First-principles data

amorphous InGaZnO4 of low density (5.24 g/cm³), Zn atom (bonded to 4 O; 2.85 Å from the defect) at an O vacancy holding one H (charge -1; as H on metal; the missing O was bonded to 1 In, 1 Ga and 1 Zn; nearest metals Ga at 1.7 Å, Zn at 1.9 Å, Zn at 2.9 Å, In at 3.2 Å and In at 3.6 Å) by r2SCAN (remark: not checked against measurements; a learned potential made the glass; it may ionize in a larger cell; metals trap two of the electrons, and in HSE06 such forms are almost never as stable as charge +1; without the cell's charged background, about 0.2 eV higher per unit of positive charge; with the core hole its sign may differ) → initial-state Zn 1s binding energy relative to the average for zinc in the defect-free film 0.37 eV, defect-induced initial-state shift in the Zn 1s binding energy of the same atom -0.03 eV